PBE gives a (100) slab of PbS$_{2}$ in I4/mcm, No. 140 (9.1 Å thick layer) a VBM depth below vacuum of 4.47 eV.
PBE gives P substituting for Se in a sheet of PtSSe (1 in 12) a theoretical largest eigenvalue gap in the neighborhood of the Fermi level of 1.088 eV and a theoretical E$_{gap}$ (HOMO-LUMO) of 0.000 eV.
HSE06@PBE gives a (11$\bar{2}$0) slab of InGaAlN$_{3}$ in P3m1, No. 156 (4.9 Å thick layer) a VBM depth below vacuum of 6.04 eV.
PBE gives YSc$_{2}$Al$_{2}$GaN$_{6}$ in C2, No. 5 a directionally averaged hole effective mass (harmonic mean) of 0.441 m₀ and a mixing enthalpy with respect to C2 YSc$_{4}$GaN$_{6}$ and C2 YAl$_{4}$GaN$_{6}$ of 55.08 meV atom⁻¹.
PBEsol predicts that a neutral missing Fe atom (VFe) in FePtNi$_{2}$ in Cmmm, No. 65 (32-atom supercell, referenced to the pure elements) has a defect formation energy of 1.37 eV.
revPBE gives the (001) surface of MnP-type IrSi in Pnma (6.3 Å film) a D(E) averaged from about 0.2 eV below to about 0.2 eV above E$_{F}$ of 0.394 states/eV per atom.
PBEsol predicts that SrAgNiAs$_{2}$ in I$\bar{4}$m2, No. 119 has a lowest optical phonon frequency at Γ (imaginary shown as negative) of 35.34 cm^-1.
PBEsol gives a C-on-N substitution (CN) (site 2 of 4) in YAl$_{3}$N$_{4}$ in P3m1, No. 156 (substituted fraction x = 1/16) a total spin moment per cell of 1 μ_B and a highest spin moment of any atom of 0.176 μ_B.
PBE predicts that the (100) surface of epsilon-Ag3Sn in Pmmn (9.8 Å film) has a surface energy per unit area of 0.54 J m-2.
r2SCAN predicts that a neutral missing Si atom (VSi) (next to 3 Mo, 5 Si, 1 Ta and 1 W) in TaWMoSi$_{6}$ in Fmm2, No. 42 (27-atom supercell) (remark: doubtful: the average over energy may be far from the value at the Fermi level itself, and can even change the other way) has a D(E) averaged from about 0.4 eV below to about 0.4 eV above E$_{F}$ of 0.323 states/eV per atom.
PBEsol gives Co$_{3}$Ni$_{3}$Sn$_{4}$TeS$_{3}$ in Cm, No. 8 a ρ of 7.800 g/cm³, a mean distance to the closest neighbouring atom of 2.315 angstrom, a cell length a of 9.508 angstrom, a b-axis lattice constant of 5.364 angstrom, a length of lattice vector c of 9.306 angstrom and a conventional unit-cell parameter β of 109.4 deg.
PBE gives a (100) slab of Hf$_{3}$C$_{2}$N in C2/m, No. 12 (20.5 Å thick layer) a theoretical bandgap energy of 0.00 eV.